Calculated properties

Calculations on C substituting for N in Mn3GaN (R-3m) (1 in 7) with PBEsol yield a total spin magnetic moment of the cell of 20.8 μB and a largest local magnetic moment (spin contribution) of 0.967 μB.

With r²SCAN+D3(BJ), we obtain for a neutral missing aluminum atom (V(Al)) (site 3 of 5) in trigonal ScAl5N6 (P3m1) (48 atoms/cell) a total spin magnetic moment of the cell of 3 μB and a largest local magnetic moment (spin contribution) of 0.608 μB.

With r²SCAN+rVV10, we obtain for cadmium substituting for iron (Cd(Fe)) in rhombohedral LiLa2FeO6 (R-3) (on 1 of 4 sublattice sites) (remark: not the ground state) a total spin magnetic moment of the cell of 10 μB and a largest local magnetic moment (spin contribution) of 2.452 μB.

Calculations on a neutral missing cadmium atom (V(Cd)) (next to 3 S and 1 Se) in orthorhombic Cd5ZnS4Se2 (Pmm2) (24 atoms/cell) with PBEsol (remark: doubtful: the moment doesn't fit the electron count, so bands are partly filled on this k-mesh) yield a total spin magnetic moment of the cell of 0.564 μB and a largest local magnetic moment (spin contribution) of 0.111 μB.

With HLE16, we obtain for Ge substituting for Al in AlVO4 (F-43m) (1 in 8) a total spin magnetic moment of the cell of 1 μB and a largest local magnetic moment (spin contribution) of 0.338 μB.

Calculations on a neutral selenium self-interstitial (Se(i)) in monoclinic Ca5MnSe6 (C2/m) (36 atoms/cell) with r2SCAN yield a total spin magnetic moment of the cell of 15 μB and a largest local magnetic moment (spin contribution) of 4.617 μB.

Calculations on N substituting for O in Mg2HfO4 (Fd-3m) (12.5% N) with TPSS yield a total spin magnetic moment of the cell of 1 μB and a largest local magnetic moment (spin contribution) of 0.604 μB.

Calculations on iodine substituting for selenium (I(Se)) (site 1 of 3) in monoclinic BaYBSe4 (P2_1/m) (on 1 of 16 sublattice sites) with r²SCAN+D3(BJ)-ATM yield a total spin magnetic moment of the cell of 1 μB and a largest local magnetic moment (spin contribution) of 0.269 μB.

Calculations on ruthenium substituting for tantalum (Ru(Ta)) in 6H-Ba4Ta2O9 (P6_3/m) (on 1 of 4 sublattice sites) with PBEsol yield a total spin magnetic moment of the cell of 3 μB and a largest local magnetic moment (spin contribution) of 1.513 μB.

With r2SCAN, we obtain for gallium substituting for germanium (Ga(Ge)) in monoclinic SnHfGe2O7 (C2) (dopant: Ga, 16.7%) a total spin magnetic moment of the cell of 1 μB and a largest local magnetic moment (spin contribution) of 0.213 μB.

With r2SCAN, we obtain for carbon substituting for nitrogen (C(N)) (site 1 of 3) in tetragonal Ga2AlN3 (P-4m2) (on 1 of 24 sublattice sites) (remark: doubtful) a total spin magnetic moment of the cell of 0.333 μB and a largest local magnetic moment (spin contribution) of 0.133 μB.

Calculations on a neutral missing potassium atom (V(K)) in orthorhombic K2MnSe2 (Ibam) (30 atoms/cell) with PBEsol (remark: not the ground state) yield a total spin magnetic moment of the cell of 29 μB and a largest local magnetic moment (spin contribution) of 4.170 μB.

With PBEsol, we obtain for a neutral missing calcium atom (V(Ca)) in cubic CaSiF6 (Fm-3m) (32 atoms/cell) a total spin magnetic moment of the cell of 2 μB and a largest local magnetic moment (spin contribution) of 0.195 μB.

Calculations on Ga substituting for Sn in Cs2Au2SnS4 (C2/c) (1 in 4) with r2SCAN yield a total spin magnetic moment of the cell of 1 μB and a largest local magnetic moment (spin contribution) of 0.300 μB.

With PBEsol, we obtain for neutral antisite iodine on the manganese sublattice (I(Mn)) in cubic Rb2MnI6 (Fm-3m) (36 atoms/cell) a total spin magnetic moment of the cell of 10 μB and a largest local magnetic moment (spin contribution) of 3.553 μB.

Calculations on copper substituting for calcium (Cu(Ca)) in cubic Ca3PBr3 (Pm-3m) (dopant: Cu, 16.7%) with LDA+U (remark: doubtful) yield a total spin magnetic moment of the cell of 0.000 μB and a largest local magnetic moment (spin contribution) of 0.000 μB.

Calculations on Cu substituting for Sn in tetragonal perovskite SnTiO3 (P4mm) (1 in 8) with PBEsol yield a total spin magnetic moment of the cell of 1 μB and a largest local magnetic moment (spin contribution) of 0.544 μB.

With rev-vdW-DF2, we obtain for selenium substituting for bismuth (Se(Bi)) (12-fold site) in tetragonal Ba5Bi2O2 (P4/mmm) (on 1 of 8 sublattice sites) (remark: doubtful: the moment doesn't fit the electron count, so bands are partly filled on this k-mesh) a total spin magnetic moment of the cell of 0.750 μB and a largest local magnetic moment (spin contribution) of 0.015 μB.

With MS0, we obtain for a neutral missing gallium atom (V(Ga)) (site 2 of 2) in rhombohedral CrGa2AlO6 (R3) (40 atoms/cell) a total spin magnetic moment of the cell of 9 μB and a largest local magnetic moment (spin contribution) of 2.467 μB.

Calculations on N substituting for O (5-fold site) in Ca6TiO8 (Fm-3m) (6.25% N) with MS-PBEl yield a total spin magnetic moment of the cell of 1 μB.

With r2SCAN, we obtain for iron substituting for magnesium (Fe(Mg)) in tetragonal MgTa2O6 (P4_2/mnm) (on 1 of 4 sublattice sites) a total spin magnetic moment of the cell of 4 μB and a largest local magnetic moment (spin contribution) of 3.556 μB.

With PBEsol, we obtain for a neutral missing aluminum atom (V(Al)) (site 3 of 3) in trigonal InAl3As4 (P3m1) (32 atoms/cell) (remark: doubtful: the moment doesn't fit the electron count, so bands are partly filled on this k-mesh) a total spin magnetic moment of the cell of 0.773 μB and a largest local magnetic moment (spin contribution) of 0.149 μB.

With PBEsol, we obtain for a neutral missing tin atom (V(Sn)) in cubic Cs2SnHgBr6 (Fm-3m) (40 atoms/cell) (remark: doubtful) a total spin magnetic moment of the cell of 0.000 μB.

Calculations on a neutral Se vacancy (site 2 of 2) in Sr5SSe4 (I4/mmm) (30-atom cell) with r²SCAN+rVV10 yield a total spin magnetic moment of the cell of 0.000 μB and a largest local magnetic moment (spin contribution) of 0.000 μB.

With PBEsol, we obtain for calcium substituting for indium (Ca(In)) in monoclinic In2Ge2O7 (on 1 of 6 sublattice sites) a total spin magnetic moment of the cell of 1 μB and a largest local magnetic moment (spin contribution) of 0.292 μB.

Calculations on sulfur substituting for iodine (S(I)) (site 2 of 2) in rhombohedral K2NaYI6 (R3) (on 1 of 18 sublattice sites) with PBEsol yield a total spin magnetic moment of the cell of 1 μB and a largest local magnetic moment (spin contribution) of 0.491 μB.

With r2SCAN, we obtain for arsenic substituting for selenium (As(Se)) in tetragonal MgAl2Se4 (I-4) (on 1 of 20 sublattice sites) a total spin magnetic moment of the cell of 1 μB and a largest local magnetic moment (spin contribution) of 0.424 μB.

Calculations on Ga substituting for Cd (site 2 of 2) in AcCd2BiO6 (R3) (1 in 6) with RS-DDH (remark: doubtful) yield a total spin magnetic moment of the cell of 0.500 μB and a largest local magnetic moment (spin contribution) of 0.097 μB.

With r²SCAN+D3(BJ)-ATM, we obtain for bromine substituting for sulfur (Br(S)) in ullmannite-type IrSbS (on 1 of 8 sublattice sites) (remark: doubtful: the moment doesn't fit the electron count, so bands are partly filled on this k-mesh) a total spin magnetic moment of the cell of 0.777 μB and a largest local magnetic moment (spin contribution) of 0.087 μB.

Calculations on a neutral Cd vacancy (5-fold site) in CdZnGeO4 (Cm) (28-atom cell) with PBEsol yield a total spin magnetic moment of the cell of 2 μB and a largest local magnetic moment (spin contribution) of 0.338 μB.

With HSE06, we obtain for zinc substituting for gallium (Zn(Ga)) in tetragonal Cu2MnGaSe4 (I-42m) (on 1 of 4 sublattice sites) a total spin magnetic moment of the cell of 15 μB and a largest local magnetic moment (spin contribution) of 4.279 μB.

Calculations on neutral antisite chromium on the titanium sublattice (Cr(Ti)) in monoclinic AgCrTiS4 (P2/m) (28 atoms/cell) with r2SCAN yield a total spin magnetic moment of the cell of 14.02 μB and a largest local magnetic moment (spin contribution) of 2.810 μB.